compound & space group & system & theory & result \\
\hline
Fe-Co-Ni compound Fe3Co2Ni7 & Amm2, #38 & - & DFT-LDA & density of states within about 0.4 eV of the Fermi level 0.883 states/eV per atom; spin polarisation near the Fermi level -43.98 %; largest spin moment on one atom 2.647 μB \\
ruthenium silicide (Ru7Si4) & P-6m2, #187 & constrained to the Ni7Si4 lattice & GGA-PBE & density of states within about 0.4 eV of the Fermi level 0.853 states/eV per atom \\